| Formula | Symmetry | Case | Functional | Remark | Result |
|---|---|---|---|---|---|
| SnSrP | P4/nmm | r2SCAN lattice parameters and atomic positions | HSE06 + Boltzmann transport with a constant relaxation time | the same calculation in r2SCAN missed its lab check on Hall coefficients for a constant mean free path; without dispersion, so weakly bound layers or chains may lie too far apart; so anisotropic that a polycrystal's value can lie far from the mean | ordinary RH at 295 K (H ∥ a, low-field limit, negative if electron-like) -6.18 ×10⁻¹⁰ m³/C; low-field ordinary Hall coefficient RH at 295 K for B ∥ c -2.78 ×10⁻¹⁰ m³/C; 295 K ordinary Hall coeff. (low field, avg. over directions, − for electrons, + for holes) -5.05 ×10⁻¹⁰ m³/C |
| two-atom system of uncharged Mo and Au in free space | - | lowest-energy state found, zero impact parameter, as a function of c.m. collision energy | scalar-relativistic LDA | not checked against measurements | distance of closest approach r0 at E = 1 eV 1.905 Å; distance of closest approach r0 at E = 3 eV 1.830 Å; distance of closest approach r0 at E = 10 eV 1.669 Å; distance of closest approach r0 at E = 30 eV 1.459 Å; distance of closest approach r0 at E = 100 eV 1.198 Å; distance of closest approach r0 at E = 300 eV 0.966 Å |
| the reaction CHCHCH* → C2H2* + CH* on N/Ti-terminated TiN(100) | - | - | r²SCAN+rVV10//rev-vdW-DF2 | not checked against measurements | reaction energy E_rxn, non-interacting separate adsorbates 1.64 eV |
| pristine (001) facet of monoclinic-phase HfO2 | - | ordered monolayer of the carboxylic acid C5H10O2 (R-COOH → RCOO* + H*, R = butyl, H* on a surface anion), 2.53 molecules/nm², 2 per cell | optB88-vdW on rev-vdW-DF2 geometries | not checked against measurements; includes a rearrangement of the surface | per-molecule reaction energy ΔEr (from the uncoated surface and gaseous reactant, ΔEr < 0 favorable) -3.09 eV |
| two-atom system of uncharged Na and Fe in free space | - | lowest electronic state found, relative to the separated-atom limit | scalar-relativistic ωB97M-V | not checked against measurements | interaction energy at a separation of 0.45 Å 786.7 eV; interaction energy at a separation of 0.5 Å 570.1 eV; interaction energy at a separation of 0.6 Å 323.4 eV; interaction energy at a separation of 0.7 Å 199.3 eV; interaction energy at a separation of 0.8 Å 128.2 eV; interaction energy at a separation of 0.9 Å 82.19 eV |
| the gas-phase oxygen transfer MoCp2 + N2O → MoOCp2 + N2 | - | - | ωB97X-D3(BJ) | - | entropy change from separated reactants to the triplet-path TS at 298 K and 1 bar -152.5 J/(mol K); zero-point energy contribution to the activation enthalpy relative to the separated reactants on the triplet pathway -1.2 kJ/mol |
| amorphous InGaZnO4 of low density (5.24 g/cm³) | - | O atom (bonded to 2 Ga and 1 Zn; 2.24 Å from the defect) at interstitial H (charge +1; as a hydroxyl; nearest metals Ga at 2.4 Å, Zn at 2.7 Å, Zn at 2.9 Å, Zn at 2.9 Å and Ga at 3.1 Å) | r2SCAN | not checked against measurements; a learned potential made the glass; without the cell's charged background, about 0.2 eV higher per unit of positive charge; with the core hole its sign may differ | O 1s binding energy shift in the initial-state approximation, relative to the O mean in the pristine film 0.27 eV; O 1s binding energy shift without final-state effects, relative to the same atom in the absence of the defect 0.14 eV |
| gas-phase dissociation GeH(OMe)3⁺ → GeH(OMe)2⁺ + OCH3 | - | - | ωB97M-V//ωB97X-D3(BJ) | not checked against measurements | ΔE_diss(0 K) 1.41 eV |
| *N(CH3)3 + *O → *CH3N(CH2)CH3 + *OH on W(110) | - | - | RPBE//rev-vdW-DF2 | - | Ea relative to separately adsorbed reactants 1.57 eV |
| vacancy-compensated Ca-doped Hf0.5Zr0.5O2 (monoclinic, P21/c) with 3.12% Ca on cation sites and 1.56% vacancies on O sites | - | coherent with the (001) plane of the polar phase at -3% biaxial strain, in its own most stable orientation, one SQS supercell (Zr16Hf15CaO63) | r²SCAN+rVV10 | not checked against measurements | relative energy with respect to the ferroelectric Pca2_1 film -20.5 meV per formula unit |
| WF6 on θ-TaN(0001) capped by one full layer of NH standing in for the next N layer | - | 1.12 intact molecules per nm² | r²SCAN+rVV10 | the program warned about an electronic state; an idealized termination | net charge of the adsorbed species by Bader partitioning -0.58 e; adsorbate-induced work-function shift, Δφ 2.24 eV; magnitude of the net Hirshfeld spin moment on the adsorbate 0.58 μ_B |
| the Σ27 (115)[1-10] symmetric tilt grain boundary in CsCl-type RuAl | - | - | r2SCAN | - | shortest Al–Al interatomic distance 2.65 Å; smallest distance between an aluminum atom and any ruthenium atom 2.37 Å; shortest Ru–Ru interatomic distance 2.50 Å |